Calculated properties

Q: What does optB88-vdW//r2SCAN+rVV10 give for the reaction Ru(acac)2(CO)2 → Ru(acac)2(CO)* + CO (Ru(acac)2(CO)2 = bis(acetylacetonato)dicarbonylruthenium) at a full inhibitor layer of (dimethylamino)trimethylsilane (bound by SiMe3(NMe2) + H* → SiC3H9* + C2H7N; 2.8 per nm²) on amorphous SiO2 with 4.1 OH/nm² (1.45 nm² cell) (remark: not checked against measurements; a higher saddle may lie on the way; from a constrained structure, not a true saddle; one patch of a glass that a learned potential made; the slab has a lower form)?
A: The energy of the transition state with respect to the separated reactants is 2.04 eV, the transition-state energy relative to the adsorbed state is 3.20 eV and the shift of the transition-state energy by the inhibitor, inhibited less uninhibited surface, each at its best site is 1.58 eV.

Task: estimate the optB88-vdW//r2SCAN+rVV10 result for the reaction [C2H5O]* + HfCp(NMe2)3 → NMe2* + [C2H5O]Hf(C5H5)(NMe2)2 (HfCp(NMe2)3 = (cyclopentadienyl)tris(dimethylamido)hafnium) at a full inhibitor layer of ethanol (bound by EtOH → C2H5O* + ½ H2; 5.7 per nm²), less one molecule per cell, on clean Ru(0001) (1.57 nm² cell) (remark: not checked against measurements; from a constrained structure, not a true saddle; the products lie above the transition state).
Answer: energy of the transition state with respect to the separated reactants 0.09 eV